First-principles data

monoclinic Y6C2AsSe3 in C2/m | r2SCAN | ħω_p (intraband, unscreened) 2.99 eV | lowest of the three principal unscreened plasma energies 2.56 eV | lowest-energy plasmon 1.04 eV | optical transparency window width ΔE above the plasmon 0.39 eV | fraction of incident sunlight absorbed by an opaque specimen 68 % | visible transmittance T_vis at a film thickness of 10 nm 50 %